DFT results

* substitutional Li on the Ni site in amorphous Ni50Ta50, mean over sites: RPBE on r2SCAN geometries (remark: not checked against measurements; a learned potential made the glass; only 2 sites gave a value) substitution energy (against bulk Li and bulk Ni) 1.26 eV
* Rh in place of one Ta atom 1.3 Å below the Al-terminated Al3Ta(110) surface: RPBE on rescaled rev-vdW-DF2 geometries (remark: the same calculation in rev-vdW-DF2 missed its lab check on pure metals) substitution energy (Rh taken from solid Rh, Ta returned to solid Ta) -0.25 eV, segregation energy (from the like site 4.0 Å deep, negative if this site is favored) 0.22 eV
* substitutional Re on the Ta site in amorphous Ta50Si20N30, mean over sites: RPBE on r2SCAN geometries (remark: not checked against measurements; a learned potential made the glass) substitution energy (against bulk Re and bulk Ta) 1.23 eV
* Sc in place of one Ni atom 4.3 Å below the Al-terminated NiAl(100) surface: RPBE on rescaled rev-vdW-DF2 geometries (remark: the same calculation in rev-vdW-DF2 missed its lab check on pure metals; the clean slab may be magnetic) substitution energy (Sc taken from solid Sc, Ni returned to ferromagnetic solid Ni) 2.06 eV
* one platinum atom incorporated on the titanium sublattice of TiSi at 0.8 Å below the Si/Ti-terminated (210) face, axes b < c < a: BEEF-vdW on rescaled rev-vdW-DF2 geometries (remark: the same calculation in rev-vdW-DF2 missed its lab check on pure metals) substitution energy (Pt taken from solid Pt, Ti returned to solid Ti) 0.62 eV, segregation energy (from the like site 5.1 Å deep, negative if this site is favored) -1.11 eV
* niobium incorporated at one Si lattice site 5.3 Å beneath the ZrSi2(021) surface (Si-terminated), axes c < a < b, Nb relaxes off the site: RPBE on rescaled rev-vdW-DF2 geometries (remark: the same calculation in rev-vdW-DF2 missed its lab check on pure metals) substitution energy (Nb taken from solid Nb, Si returned to solid Si) 2.41 eV
* Rh in place of one Ni atom 5.2 Å below the ferromagnetic Ni(100) surface: rev-vdW-DF2 (remark: this method missed its lab check on pure metals) substitution energy (Rh taken from solid Rh, Ni returned to ferromagnetic solid Ni) 0.15 eV
* S in place of one Ti atom 4.5 Å below the Si-terminated C49-TiSi2(021) surface, axes a < c < b, S relaxes off the site: rev-vdW-DF2 (remark: this method missed its lab check on pure metals; the real surface would probably be partly covered by its own adatoms; metastable, as a structure with a displaced host atom lies lower) substitution energy (S taken from gaseous H2S minus H2, Ti returned to solid Ti) 3.70 eV
* substitutional Sc on the Rh site 0.8 Å below the Si-terminated (011) surface of MnP-type RhSi, axes b < a < c, Sc relaxes off the site: RPBE on rescaled rev-vdW-DF2 geometries (remark: the same calculation in rev-vdW-DF2 missed its lab check on pure metals) substitution energy (Sc taken from solid Sc, Rh returned to solid Rh) 0.82 eV, segregation energy (from the like site 3.3 Å deep, negative if this site is favored) -0.15 eV
* Pd in place of one Ta atom 1.2 Å below the Si-terminated TaSi2(10-12) surface: BEEF-vdW on rescaled rev-vdW-DF2 geometries (remark: the same calculation in rev-vdW-DF2 missed its lab check on pure metals) substitution energy (Pd taken from solid Pd, Ta returned to solid Ta) 0.53 eV, segregation energy (from the like site 4.2 Å deep, negative if this site is favored) -1.43 eV
* Zn on one N site 4.8 Å below the N-terminated ε-TaN(10-11) surface: r2SCAN+rVV10 on rescaled rev-vdW-DF2 geometries (remark: the same calculation in rev-vdW-DF2 missed its lab check on pure metals) substitution energy (Zn taken from solid Zn, N returned to gaseous NH3 minus 3/2 H2) 7.73 eV
* rhodium incorporated at one Si lattice site 3.1 Å beneath the PtSi(011) surface (Si-terminated), axes b < a < c: RPBE on rescaled rev-vdW-DF2 geometries (remark: the same calculation in rev-vdW-DF2 missed its lab check on pure metals) substitution energy (Rh taken from solid Rh, Si returned to solid Si) 1.27 eV, segregation energy (from the like site 5.1 Å deep, negative if this site is favored) -0.24 eV
* substitutional Hf on the Zr site in amorphous Cu50Zr50, mean over sites: PBEsol on r2SCAN geometries (remark: not checked against measurements; a learned potential made the glass; only 1 site gave a value) substitution energy (against bulk Hf and bulk Zr) 0.01 eV
* H_Si in MoSi2(112) (tetragonal phase, Si termination, depth 0.5 Å), H sits at the side of the vacancy, whose formation is included: rev-vdW-DF2 (remark: this method missed its lab check on pure metals) substitution energy (H taken from gaseous ½ H2, Si returned to solid Si) 0.82 eV, segregation energy (from the like site 4.4 Å deep, negative if this site is favored) -1.55 eV
* Ni at one Ti site 0.2 Å deep in the TiN(100) slab: r2SCAN+rVV10 on rescaled rev-vdW-DF2 geometries (remark: the same calculation in rev-vdW-DF2 missed its lab check on pure metals; run without spin, though it may be magnetic) substitution energy (Ni taken from ferromagnetic solid Ni, Ti returned to solid Ti) 4.22 eV, segregation energy (from the like site 4.2 Å deep, negative if this site is favored) -0.28 eV
* Pd in place of one Cu atom 3.5 Å below the Al-terminated θ-CuAl2(001) surface: r2SCAN+rVV10 on rescaled rev-vdW-DF2 geometries (remark: the same calculation in rev-vdW-DF2 missed its lab check on pure metals) substitution energy (Pd taken from solid Pd, Cu returned to solid Cu) -1.18 eV
* stepped Mo(321) with one Mo atom at a depth of 2.3 Å replaced by Nb: rev-vdW-DF2 (remark: this method missed its lab check on pure metals) substitution energy (Nb taken from solid Nb, Mo returned to solid Mo) -0.38 eV, segregation energy (from the like site 4.0 Å deep, negative if this site is favored) -0.01 eV
* Pd on Mo's site in amorphous MoN, mean over sites: PBEsol on r2SCAN geometries (remark: not checked against measurements; a learned potential made the glass) substitution energy (against bulk Pd and bulk Mo) 1.84 eV
* Nb in place of one Rh atom 4.5 Å below the stepped Rh(211) surface: r2SCAN+rVV10 on rescaled rev-vdW-DF2 geometries (remark: the same calculation in rev-vdW-DF2 missed its lab check on pure metals; the slab may have a lower magnetic state) substitution energy (Nb taken from solid Nb, Rh returned to solid Rh) -1.76 eV
* Ga in place of one Ru atom in the top plane of the Ru(10-11) surface: RPBE on rescaled rev-vdW-DF2 geometries (remark: the same calculation in rev-vdW-DF2 missed its lab check on pure metals) substitution energy (Ga taken from gaseous GaH3 minus 3/2 H2, Ru returned to solid Ru) -2.67 eV, segregation energy (from the like site 4.4 Å deep, negative if this site is favored) -1.47 eV
* Li on Mo's site in amorphous MoN, mean over sites: PBEsol on r2SCAN geometries (remark: not checked against measurements; a learned potential made the glass) substitution energy (against bulk Li and bulk Mo) -0.06 eV
* substitutional Ag on the Ru site in amorphous Ru72B28, mean over sites: r2SCAN (remark: not checked against measurements; a learned potential made the glass) substitution energy (against bulk Ag and bulk Ru) 1.46 eV
* substitutional Zn on the W site in amorphous W2C, mean over sites: r2SCAN (remark: not checked against measurements; a learned potential made the glass) substitution energy (against bulk Zn and bulk W) 0.58 eV
* one Mg atom filling a single Si vacancy 5.4 Å beneath the Sc-terminated (010) facet of ScSi, axes c < a < b: RPBE on rescaled rev-vdW-DF2 geometries (remark: the same calculation in rev-vdW-DF2 missed its lab check on pure metals) substitution energy (Mg taken from solid Mg, Si returned to solid Si) 2.29 eV